DFT results

r2SCAN+D3(BJ) gives La2In2O4I3Br (I4mm) a formation energy per atom of -2.20 eV per atom.
WC predicts that Pb4SSe2Te (P4mm) (remark: doubtful: it includes the strain energy of another functional's geometry) has a formation energy per atom of -0.46 eV per atom.
BEEF-vdW predicts that Sn6P3Se4S2 (C2/m) has a formation energy per atom of -0.22 eV per atom.
MACE-MPA-0 (machine-learned potential) predicts that PbZnS2O8 (P-3) has a formation energy per atom of -1.58 eV per atom.
r2SCAN gives SrCuZnAs2 (C2) a formation energy per atom of -0.65 eV per atom.
PET-OMat-S (machine-learned potential) predicts that Zn2Cd4Se3Te3 (Cm) has a formation energy per atom of -0.55 eV per atom.
HSE06+D3(BJ) predicts that SnSe2 (R-3m) (remark: doubtful: it includes the strain energy of another functional's geometry) has a formation energy per atom of -0.43 eV per atom. When SnSe2 (P-3m1) is measured, the formation enthalpy is -125 kJ/mol (298 K).
PBEsol gives Li3NpSe4 (Fmmm) a formation energy per atom of -1.05 eV per atom.
LDA gives Mg2LuTaO6 (R3) (remark: doubtful: it includes the strain energy of another functional's geometry) a formation energy per atom of -3.33 eV per atom.
PET-MAD-S 1.6 (machine-learned potential) gives Sn2Cd3Se3Te2 (R-3m) a formation energy per atom of -0.46 eV per atom.
rSCAN predicts that Rb2MgCdF6 (Fm-3m) (remark: doubtful: it includes the strain energy of another functional's geometry) has a formation energy per atom of -3.13 eV per atom.
LDA gives CsKCdPb (Ama2) (remark: doubtful: it includes the strain energy of another functional's geometry) a formation energy per atom of -0.19 eV per atom.